DFT results

Crystal & Symmetry & Functional & Bulk modulus [GPa] & Shear modulus [GPa] & Young's modulus [GPa] \\
\hline
RaAuBi & P-6m2, #187 & r2SCAN+rVV10 & 45 & 23 & 58 \\